Computed values

DFT (r2SCAN) gives an O atom (bonded to 2 Zr at 2.10 to 2.43 Å and 2 Hf at 2.13 to 2.33 Å; 4.0 Å into the orthorhombic Hf0.5Zr0.5O2 from the electrode's outer plane that the polarization points away from) in a stack of o-phase Hf₀.₅Zr₀.₅O₂ MIM stack (TiN(111) electrodes, O excess of 5.6 atoms nm⁻²) (remark: one small model of the interface; the oxide has a head-to-head domain wall) a net atomic charge of O from Bader analysis of the ground state of -1.37 e and an electron gain Δn at the core-hole site (bands within ~1 eV of EF) of 0.00. r²SCAN on r²SCAN+rVV10 geometries predicts that a surface O atom (bonded to Si, and to Ga of the adsorbate; 0.4 Å below the adsorbate-free surface's top heavy atom) beside the adsorbed product of the step O-H* + (O)2GaEt* → (O)3Ga* + C2H6 (earlier: GaEt3 binds at O-H and loses Et as C2H6, then the grafted group loses Et as C2H6 to another O-H) on SiO₂ (amorphous, 4.1 surface OH per nm²) (coverage = 0.69/nm2) (remark: one small patch, and a learned potential made the glass; the surface is metastable, as it has a lower form; the product may have lower forms) has a Bader atomic charge q(O) in the electronic ground state of -1.42 e and a net Bader charge of the core-ionized oxygen atom, core-hole charge included of -0.80 e. DFT (r2SCAN) predicts that interstitial H in alpha-quartz GeO2 (space group P3121) (charge +1) has a net Bader charge of one oxygen atom located 1.0 Å from the centre of the defect of -1.30 e, a net Bader charge of one oxygen atom located 2.0 Å from the centre of the defect of -1.27 e, a mean QTAIM charge q(Ge) of 2 atoms 2.4 Å from the centre of the defect of 2.50 e, a net Bader charge of one oxygen atom located 2.6 Å from the centre of the defect of -1.25 e, a net Bader charge of one oxygen atom located 2.7 Å from the centre of the defect of -1.25 e and a net Bader charge of one oxygen atom located 2.8 Å from the centre of the defect of -1.26 e. DFT (r2SCAN) gives an O atom (bonded to 1 Al at 1.75 Å and 1 Ta at 1.86 Å with an angle of 132°; 3.4 Å from the defect's centre; 2.0 Å into the amorphous Al2O3 from the electrode's outer plane) at an O vacancy (2.0 Å into the amorphous Al2O3 from the electrode's outer plane) in a stack of sandwich of non-crystalline Al₂O₃ between TaN(001) slabs (oxygen content raised by 4.8 atoms per nm²) (remark: one small model of the interface; the stack has a lower, rebuilt form; a lower structure may be missing) a net atomic charge of O from Bader analysis of the ground state of -1.36 e and an electron gain Δn at the core-hole site (bands within ~1 eV of EF) of 0.00. r²SCAN on r²SCAN+rVV10 geometries gives a surface O atom (bonded to H, and to O of the adsorbate; donating an H bond to O; 1.4 Å above the adsorbate-free surface's top heavy atom) beside reacted atomic O (turned into HO2 (with OH from the slab, on Mg)) on hydroxylated MgO(111) surface with 13.1 bridging OH groups per nm² (coverage = 1.09/nm2) (remark: other products may be lower) a Bader atomic charge q(O) in the electronic ground state of -0.71 e. DFT (r2SCAN) gives an O atom (bonded to 2 Si at 1.64 to 1.65 Å with an angle of 129°; 3.2 Å into the amorphous SiO2 from the electrode's outer plane) in a stack of amorphous SiO2 between Ru(0001) electrodes with 1.1 more O per nm² (remark: one small model of the interface) a net atomic charge of O from Bader analysis of the ground state of -1.67 e and an electron gain Δn at the core-hole site (bands within ~1 eV of EF) of 0.00. r²SCAN on r²SCAN+rVV10 geometries predicts that a surface O atom (bonded to 3 Hf, and to Zr of the adsorbate; 0.4 Å below the adsorbate-free surface's top heavy atom) beside intact adsorbed ZrCl4 on pristine (1̄11) facet of m-HfO₂ (coverage = 0.76/nm2) (remark: partly dissociated, with a bond stretched by over 18%) has a Bader atomic charge q(O) in the electronic ground state of -1.33 e and a net Bader charge of the core-ionized oxygen atom, core-hole charge included of -0.83 e. r²SCAN on r²SCAN+rVV10 geometries predicts that an O atom (bonded to C, and to Al of the surface; one of 2 alike) of intact adsorbed CoCp(CO)2 on clean α-Al₂O₃(0001) (coverage = 0.73/nm2) (remark: less sure, as electrons probably drifted into a level that the hole pulls down) has a net Bader charge of the core-ionized oxygen atom, core-hole charge included of -0.77 e and a Bader electron gain ΔN of the adsorbate in response to core ionization (overestimates the transferred charge) of 0.12. DFT (r2SCAN) gives an O atom (bonded to 1 W at 2.02 Å and 2 Hf at 2.11 to 2.32 Å; 1.7 Å into the orthorhombic Hf0.5Zr0.5O2 from the electrode's outer plane that the polarization points away from) in a stack of orthorhombic Hf0.5Zr0.5O2 between W(001) electrodes with 6.0 more O per nm² (remark: one small model of the interface; the stack has a lower, rebuilt form) a net atomic charge of O from Bader analysis of the ground state of -1.28 e and an electron gain Δn at the core-hole site (bands within ~1 eV of EF) of -0.02. DFT (r2SCAN) gives a defect pair of a Sn dopant on a Zn site and an In dopant on a Zn site in zincite (ZnO) (charge state +1) a net Bader charge of one oxygen atom located 1.6 Å from the centre of the defect of -1.27 e, a mean QTAIM charge q(O) of 2 atoms 2.6 Å from the centre of the defect of -1.27 e, a mean QTAIM charge q(O) of 2 atoms 2.8 Å from the centre of the defect of -1.28 e, a net Bader charge of one zinc atom located 2.8 Å from the centre of the defect of 1.26 e, a net Bader charge of one zinc atom located 2.9 Å from the centre of the defect of 1.26 e and a mean QTAIM charge q(O) of 2 atoms 3.4 Å from the centre of the defect of -1.27 e. r²SCAN on r²SCAN+rVV10 geometries gives a surface O atom (bonded to 2 Ga, and to Ti of the adsorbate; 0.2 Å below the adsorbate-free surface's top heavy atom) beside intact adsorbed Ti(NMe2)4 on bare amorphous InGaZnO4 (coverage 0.86 per nm²) (remark: one small patch, and a learned potential made the glass; at best metastable, as a reacted form is lower) a Bader atomic charge q(O) in the electronic ground state of -1.27 e and a net Bader charge of the core-ionized oxygen atom, core-hole charge included of -0.79 e. r²SCAN on r²SCAN+rVV10 geometries predicts that an O atom (bonded to Ru) of intact adsorbed RuO4 on pristine Cu(111) (coverage = 1.14/nm2) (remark: a charge-transfer final state, so the main line may lie higher) has a net Bader charge of the core-ionized oxygen atom, core-hole charge included of -0.51 e and a Bader electron gain ΔN of the adsorbate in response to core ionization (overestimates the transferred charge) of 0.88. DFT (r2SCAN) predicts that an O atom (bonded to 2 Ti at 1.73 to 2.19 Å and 1 Hf at 2.10 Å; 3.0 Å from the defect's centre; 2.1 Å into the monoclinic HfO2(010) from the electrode's outer plane) at Al on Hf's site (3.4 Å into the monoclinic HfO2(010) from the electrode's outer plane) in a stack of m-HfO₂(010) with TiN(001) top and bottom electrodes and 7.5 additional O atoms per nm² (remark: one small model of the interface) has a net atomic charge of O from Bader analysis of the ground state of -1.11 e and an electron gain Δn at the core-hole site (bands within ~1 eV of EF) of 0.00. r²SCAN on r²SCAN+rVV10 geometries gives an O atom (in O2; bonded to O, and to Si of the surface) of reacted O3 (split into O (on Si) and O2 (on Ge and Si)) on Si0.5Ge0.5(100)-(2×1), with one H on each dimer atom (coverage 0.82 per nm²) (remark: one random arrangement of the alloy; other products may be lower) a Bader atomic charge q(O) in the electronic ground state of -0.88 e. r²SCAN on r²SCAN+rVV10 geometries gives a surface O atom (bonded to 2 Ga; level with the surface's top heavy atom; one of 8 alike) of pristine (010) facet of β-phase Ga₂O₃ (remark: the surface is metastable, as it has a lower form) a Bader atomic charge q(O) in the electronic ground state of -1.20 e, a net Bader charge of the core-ionized oxygen atom, core-hole charge included of -0.72 e and a max–min spread in initial-state O 1s chemical shifts among like atoms of 0.06 eV. r²SCAN on r²SCAN+rVV10 geometries predicts that an O atom (bonded to H and C, and to Ti of the surface) of intact adsorbed iPrOH on hydroxyl-covered anatase TiO₂(001) with a terminal OH density of 4.7 × 10¹⁴ cm⁻² (coverage = 0.78/nm2) (remark: the real surface's full reconstruction is left out) has a Bader atomic charge q(O) in the electronic ground state of -1.19 e, a net Bader charge of the core-ionized oxygen atom, core-hole charge included of -0.76 e and a Bader electron gain ΔN of the adsorbate in response to core ionization (overestimates the transferred charge) of 0.16. r²SCAN on r²SCAN+rVV10 geometries gives an O atom (in C2H3O; bonded to C, and to Ir of the surface) of reacted acetic acid (split into C2H3O (on Ir and O) and OH (on Ir)) on (2×2) phase of fcc-site O on Ir(111) at 1/4 ML coverage (coverage = 0.98/nm2) (remark: other products may be lower) a Bader atomic charge q(O) in the electronic ground state of -1.11 e, a net Bader charge of the core-ionized oxygen atom, core-hole charge included of -0.70 e and a Bader electron gain ΔN of the adsorbate in response to core ionization (overestimates the transferred charge) of 0.61. DFT (r2SCAN) predicts that a defect pair of the O vacancy and a Ga dopant on an In site in cubic In₂O₃ (charge state +2, at the In site coordinated by 6 O at 2.13–2.23 Å) has a net Bader charge of one oxygen atom located 3.3 Å from the centre of the defect of -1.27 e, a mean QTAIM charge q(O) of 2 atoms 3.4 Å from the centre of the defect of -1.28 e, a net Bader charge of one oxygen atom located 3.8 Å from the centre of the defect of -1.28 e, a mean QTAIM charge q(O) of 2 atoms 4.3 Å from the centre of the defect of -1.28 e and a net Bader charge of one indium atom located 4.3 Å from the centre of the defect of 1.94 e. DFT (r2SCAN) predicts that interstitial C in monoclinic ZrO2 (space group P21/c) (charge +2) has a net Bader charge of one oxygen atom located 2.7 Å from the centre of the defect of -1.36 e, a net Bader charge of one oxygen atom located 2.9 Å from the centre of the defect of -1.35 e, a net Bader charge of one zirconium atom located 2.9 Å from the centre of the defect of 2.66 e, a net Bader charge of one zirconium atom located 3.0 Å from the centre of the defect of 2.64 e, a net Bader charge of one oxygen atom located 3.1 Å from the centre of the defect of -1.35 e and a net Bader charge of one oxygen atom located 3.2 Å from the centre of the defect of -1.31 e. r²SCAN on r²SCAN+rVV10 geometries gives an O atom (bonded to C; one of 3 alike) of intact adsorbed dicobalt hexacarbonyl tert-butylacetylene on clean (110)-oriented RuAl surface (coverage = 1.00/nm2) (remark: at best metastable, as a reacted form is lower) a Bader atomic charge q(O) in the electronic ground state of -1.17 e, a net Bader charge of the core-ionized oxygen atom, core-hole charge included of -0.73 e, a Bader electron gain ΔN of the adsorbate in response to core ionization (overestimates the transferred charge) of 0.75 and a max–min spread in initial-state O 1s chemical shifts among like atoms of 0.17 eV.